r²SCAN+U gives Bi2MgNiO6 in P2_1/c (remark: has imaginary modes) a frequency of the most unstable phonon mode of -283 1/cm.

r²SCAN predicts that La5NiPb3 in P6_3/mcm (remark: has imaginary modes) has a frequency of the most unstable phonon mode of -23 1/cm and a phonon cutoff frequency of 121 1/cm.

r²SCAN+rVV10 predicts that ordered InSe0.75S0.25 in Pmn2_1 (remark: has imaginary modes) has a frequency of the most unstable phonon mode of -14 1/cm, a phonon cutoff frequency of 324 1/cm and a highest zone-centre LO frequency of 323 1/cm.

r²SCAN gives BaSc(PO4)2 in P-3m1 (remark: has imaginary modes) a frequency of the most unstable phonon mode of -31 1/cm.

r²SCAN predicts that Cu2OF2 in Ibam (remark: has imaginary modes) has a frequency of the most unstable phonon mode of -177 1/cm.

r²SCAN+rVV10 gives Ge3As2Te6 in R-3m (remark: has imaginary modes) a frequency of the most unstable phonon mode of -85 1/cm.

r²SCAN+rVV10 predicts that CsPbVS4 in P2_1/m (remark: has imaginary modes) has a frequency of the most unstable phonon mode of -35 1/cm, a phonon cutoff frequency of 517 1/cm and a highest zone-centre LO frequency of 517 1/cm.

r²SCAN predicts that Ca2ZrF8 in I-42m (remark: has imaginary modes) has a frequency of the most unstable phonon mode of -38 1/cm, a phonon cutoff frequency of 627 1/cm and a highest zone-centre LO frequency of 627 1/cm.

r²SCAN gives LaAgTa2O7 in I-4m2 (remark: has imaginary modes) a frequency of the most unstable phonon mode of -93 1/cm and a phonon cutoff frequency of 924 1/cm.

r²SCAN+rVV10 predicts that Hg4TeSe2S in I-42m (remark: has imaginary modes) has a frequency of the most unstable phonon mode of -6 1/cm.

r²SCAN gives SrSnN2 in I-42d (remark: has imaginary modes) a frequency of the most unstable phonon mode of -38 1/cm, a phonon cutoff frequency of 698 1/cm and a highest zone-centre LO frequency of 698 1/cm.

r²SCAN predicts that Cs2KAl3F12 in R-3m (remark: has imaginary modes) has a frequency of the most unstable phonon mode of -27 1/cm, a phonon cutoff frequency of 788 1/cm and a highest zone-centre LO frequency of 788 1/cm.

r²SCAN gives Pb2LuAl3O8 in Pn-3m (remark: has imaginary modes) a frequency of the most unstable phonon mode of -97 1/cm and a phonon cutoff frequency of 1018 1/cm.

r²SCAN+rVV10 gives La2MnInSe5 in Cmc2_1 (remark: has imaginary modes) a frequency of the most unstable phonon mode of -36 1/cm.

r²SCAN+U predicts that Li4PbFeO6 in C2 (remark: has imaginary modes) has a frequency of the most unstable phonon mode of -183 1/cm, a phonon cutoff frequency of 667 1/cm and a highest zone-centre LO frequency of 667 1/cm.

r²SCAN+U predicts that SrCaFeO4 in I4mm (remark: has imaginary modes) has a frequency of the most unstable phonon mode of -329 1/cm.